Compound, System, Method, Remark, Result
decomposition of surface-bound NH₃ to surface-bound NH₂ and H on Ru(0001) with 2.9 coadsorbed CH₂CHCH₂ per nm², supercell area of 1.02 nm², r²SCAN+rVV10//rev-vdW-DF2, not checked against measurements, ΔrE for separately adsorbed species -0.62 eV
reaction HF* + O* → OH* + F* on Al/Cu-terminated η2-CuAl(001) (axes b < c < a), -, optB88-vdW//rev-vdW-DF2, not checked against measurements, ΔrE for separately adsorbed species -1.69 eV
amorphous Si3N4 with 4.3 NH2 and 4.3 NH per nm², "etch step (*N)2(*NH)Si(NH2) + HF(g) + H2O(g) → (*N)2SiF(NH2)···*NH2 + H2O(g) (HF adding across the Si-N back bond (to *NH), with H2O as the proton's relay), at the Si that starts bonded to N at 1.71, N at 1.71, N at 1.81 and N at 1.85 Å, 1.16 nm² cell", RPBE//r²SCAN+rVV10, "not checked against measurements; its edge-sharing tetrahedra may be unusually reactive; one patch of a glass that a learned potential made; one site of one small amorphous model; other bonds change too; the surface is metastable, as it has a lower form", reaction energy from separated reactants to separated products -2.54 eV
decomposition of surface-bound SiHF₂ to surface-bound SiF₂ and hydrogen adatom on Ir(100), -, optB88-vdW//rev-vdW-DF2, not checked against measurements, ΔrE for separately adsorbed species -1.16 eV